Simulation summary

| formula | system | theory | remark | initial-state contribution to the O 1s binding energy shift from the average over O atoms in the defect-free film [eV] | initial-state ΔBE(O 1s) vs. the same atom without the defect [eV] |
|---|---|---|---|---|---|
| glassy InGaZnO₄ | O atom (bonded to 2 In, 1 Ga and 1 Zn; 3.88 Å from the defect) at an O vacancy holding one H (charge -1; as H on metal; the missing O was bonded to 1 In, 1 Ga and 1 Zn; nearest metals In at 1.6 Å, Ga at 1.7 Å, Zn at 2.5 Å, Zn at 2.7 Å and Ga at 3.7 Å) | DFT-r2SCAN | not checked against measurements; a learned potential made the glass; metals trap two of the electrons, and in HSE06 such forms are almost never as stable as charge +1; without the cell's charged background, about 0.2 eV higher per unit of positive charge; with the core hole its sign may differ | -0.10 | -0.32 |